We ran r2SCAN+U on MnTiTeO6 in P-31c, No. 163 (at a temperature of 300 K) and found that its frequency below which heat is carried in 100 nm grains (50%) is 85 cm-1 and its frequency below which heat is carried in 100 nm grains (90%) is 258 cm-1. When AlCrF6 in R-3 (at 300 K) is calculated with r2SCAN+U, the frequency below which heat is carried in 100 nm grains (50%) is 121 cm-1 and the frequency below which heat is carried in 100 nm grains (90%) is 354 cm-1.